Calculated properties

When Te (P3121) is measured, the band gap is 0.34 eV (300 K). At the LDA level, tellurium (P4₁) shows a computed bandgap energy of 0.18 eV.
According to GGA-PBEsol, TaNiGa (F-43m) (remark: without LO-TO splitting) has a highest-frequency Γ mode without LO–TO splitting of 275 cm-1.
At the MACE-MPA-0 (machine-learned potential) level, CdSiGeO₅ (C2/c) (remark: doubtful: the cell is unstable against strain in DFT) shows a K0 of 139 GPa.
According to r²SCAN+D3(BJ), RbKZnO₂ (I4mm) has a cell volume per atom of 21.1 Å3/atom.
At the PET-OMat-S (machine-learned potential) level, Ge₅Si₂C (Cmm2) (at 4 GPa) shows a cell volume per atom of 18.5 Å3/atom.
According to r²SCAN, CsScCdCl₆ (P312) has a static k value of 6.5.
At the r²SCAN level, TaNbMoP₃ (Cm) shows an E_f of -0.93 eV atom⁻¹.
According to HSE12, BaCuAgVS4 (C2) has a net magnetization of 0.12 μB/atom.
According to MS1, 2H-TaS2 (P63/mmc) (+1.5% biaxial strain in the (0001) plane) has a mean density of states in a window of roughly ±0.2 eV centred on EF of 0.804 states/eV per atom.
According to LDA, half-Heusler ErPtBi has a mean density of states in a window of roughly ±0.2 eV centred on EF of 4.455 states/eV per atom, an average Fermi velocity of 0.414 10⁵ m/s, a spin polarization ratio near the Fermi energy of -94.86 % and a maximum local spin moment of 2.689 μB.
At the BEEF-vdW level, HgGeSb₂ (R-3m) (remark: without LO-TO splitting) shows a highest-frequency Γ mode without LO–TO splitting of 125 cm-1.
According to GGA-PBEsol, Sr₂Ca₂Bi₂S (I4/mmm) has a lowest optical-branch frequency at the BZ center (negative for an imaginary mode) of 49.06 cm-1.
According to GGA-PBEsol, YGe (P21/m) has a mean density of states in a window of roughly ±0.4 eV centred on EF of 0.511 states/eV per atom and a maximum zone-centre vibrational frequency of the computational cell of 213.9 cm-1.
According to AM05, GaBr₂I (P6₃/mmc) has an effective mass of electrons of 0.65 mₑ.
At the r²SCAN level, In₃GaAs₂P₂ (Pmm2) (remark: without LO-TO splitting) shows a highest-frequency Γ mode without LO–TO splitting of 334 cm-1.
At the GGA-PBEsol level, InGaPAs (P3m1) (-0.8% biaxial strain in the (10-10) plane) (remark: without LO-TO splitting) shows a highest-frequency Γ mode without LO–TO splitting of 359 cm-1.
At the GGA-PBEsol level, CsLiCuAgBr₄ (C2) shows a mean electronic dielectric constant ε∞ of 3.486 and a zero-frequency electronic refractive index (directional average) of 1.867.
According to LAK, half-Heusler MgPtSb (F-43m) (+1% biaxial strain in the (110) plane) has a mean density of states in a window of roughly ±0.2 eV centred on EF of 0.398 states/eV per atom, an average Fermi velocity of 8.266 10⁵ m/s, a strain energy of 1.896 meV atom⁻¹ and a mean biaxial stress (tension positive) of 1.416 GPa.
According to r²SCAN, MgZn4Se5 (R3m) (remark: doubtful) has a lattice thermal conductivity κL along c at 300 K of 9.929 W/m·K.
At the HSE06+D3(BJ) level, ZrNb₂ReS₈ (P3m1) (+1.6% biaxial strain in the (0001) plane, other dimensions held) shows a net magnetization of 0.13 μB/atom.
According to HSE12+SOC, NbTi₂C₂N (P3m1) has a mean density of states in a window of roughly ±0.2 eV centred on EF of 0.230 states/eV per atom.
According to AM05, La₂FeZnO₆ (R-3) (at 5 GPa) has a mean density of states in a window of roughly ±0.2 eV centred on EF of 0.576 states/eV per atom, a spin polarization ratio near the Fermi energy of -99.98 % and a maximum local spin moment of 1.691 μB.
According to HSE, BeHg₄S₃Te₂ (R3m) has a computed bandgap energy of 0.00 eV.
At the r²SCAN level, MgZn₄Te₂Se₃ (P1) shows a mean bond length at the Te site for 4-fold coordination of 2.663 Å.
According to optB88-vdW, Cu2GeSe2Te (Imm2) (remark: doubtful: it includes the strain energy of another functional's geometry) has an E_f of -0.15 eV atom⁻¹.
At the AM05 level, Ta2CO (P3m1) (on the lattice of Ta2CN) shows a computed bandgap energy of 0.00 eV.
According to MACE-MPA-0 (machine-learned potential), Hf₂Nb₂N₃ (I4/mmm) has a lowest optical-branch frequency at the BZ center (negative for an imaginary mode) of 98.47 cm-1.
At the GGA-PBEsol level, SrN₃I (P2₁/m) shows a K0 of 35 GPa.
At the PET-OMAD-S (machine-learned potential) level, Cd2HgTe3 (P3m1) shows a cell volume per atom of 34.4 Å3/atom.
According to HSE, Rb₂InBiI₆ (R-3) (-1.2% biaxial strain in the (11-20) plane) has a computed smallest direct gap of 1.073 eV.
According to LDA, CuAgCoBr4 (I-4) (+3% uniaxial strain along [110]) has a maximum local spin moment of 2.383 μB.
According to vdW-DF-cx, Ca2SnSe4 (Pbam) has a cell volume per atom of 25.7 Å3/atom.